DFT results

a mean-field microkinetic model on optB88-vdW//rev-vdW-DF2 (worse than guessing on published processes) predicts that thermal atomic layer deposition of ruthenium on Ru(0001) with Ru(C6H6)(CHD) as precursor and H2O as co-reactant (doses: 10 Pa for 2 s then 100 Pa for 10 s, with 5 s purges, chd: 1,3-cyclohexadiene) (remark: this model missed its lab check; the model has no sink for the precursor's carbon, so any that stays limits growth; no growth of Ru, with solid C favoured; that may be false, as this functional puts deposition too far uphill; a gap in growth may be false, as a full layer can jam in the model) has a net growth per cycle of ruthenium at a deposition temperature of 100 °C of 0.00 atoms/nm² and a net growth per cycle of ruthenium at a deposition temperature of 200 °C of 0.00 atoms/nm².